BaSiV2O8 (P-3m1) was studied in DFT (PBEsol) (remark: without LO-TO splitting), where its highest zone-center phonon frequency equals 1017 cm-1.
Within r2SCAN meta-GGA, CdBeSeTe (R3m) (remark: without LO-TO splitting) is found to have a highest zone-center phonon frequency of 467 cm-1.